Computed values

Measurements on Al2SiO5 (sillimanite, Pnma) find a formation enthalpy of -2585.8 kJ/mol, or -3.35 eV/atom (298.15 K). When Al$_2$SiO$_5$ (space group No. 15) is calculated with r²SCAN, the formation energy is -3.1 eV per atom.
We ran r²SCAN+rVV10 on lead aluminum osmium oxide (Pb$_2$AlOsO$_6$) (space group No. 225) and found that its volume is 12 Å³ per atom.
We ran RPBE on Sr$_2$LuSbO$_6$ (space group No. 225) (compare: structure) and found that its band gap in RPBE is 3.21 eV.
We ran r²SCAN+U on KCo2O3 (space group P21) and found that its largest atomic moment is 2.71 μB, its magnetisation is 0.00 T and its lead of parallel spins over the best other order is -142.5 meV per magnetic atom.
We ran HSE on barium calcium phosphide (Ba$_4$Ca$_5$P$_6$) (space group No. 157) and found that its calculated least direct gap is 2.08 eV.
When the La-Mg-Al compound LaMgAl (space group No. 74) is calculated with r²SCAN, the density is 4.24 g/cm³, the cohesive energy is 3.43 eV/atom and the states at Fermi level is 0.48 per eV per atom.
When lithium tantalum fluoride (LiTaF$_6$) (space group No. 225) is calculated with HSE, the volume is 15 Å³ per atom.
Experiment gives PbO (α, P4/nmm) a density of 9.13 g/cm³. We ran optB86b-vdW on PbO (space group Aem2) and found that its density is 9.77 g/cm³ and its energy above competing phases is 21 meV/atom.
When the Th-Mg-Rh-Pb compound Th$_3$MgRh$_2$Pb$_3$ (space group No. 186) (spin polarization neglected) is calculated with r²SCAN, the volume is 27 Å³ per atom.
When TaSCl3 (space group P-1) is calculated with r²SCAN+rVV10, the volume is 25 Å³ per atom.
We ran GGA-PBE on RbAuI3 (space group C2/m) and found that its calculated least direct gap is 0.96 eV.
When the Sc-Ti-Ga compound ScTiGa$_2$ (space group No. 225) is calculated with r²SCAN, the density is 5.58 g/cm³, the energy above competing phases is 123 meV/atom, the cohesive energy is 4.08 eV/atom and the states at Fermi level is 0.48 per eV per atom.
When rubidium lanthanum iodide (RbLa$_2$I$_5$) (space group No. 140) is calculated with r²SCAN+rVV10, the density is 5.46 g/cm³, the energy above competing phases is 35 meV/atom and the cohesive energy is 3.71 eV/atom.
When rubidium scandium chloride (RbScCl$_3$) (space group No. 74) is calculated with r²SCAN+rVV10, the volume is 26 Å³ per atom.
We ran r²SCAN on Nb2OsAl3 (space group P63/mmc) and found that its density is 8.16 g/cm³, its energy above competing phases is -15 meV/atom, its cohesive energy is 5.80 eV/atom and its states at Fermi level is 0.56 per eV per atom.
We ran r²SCAN+U on VReCl6 (space group P312) and found that its largest atomic moment is 2.40 μB, its magnetisation is 0.00 T and its lead of parallel spins over the best other order is -44 meV per magnetic atom.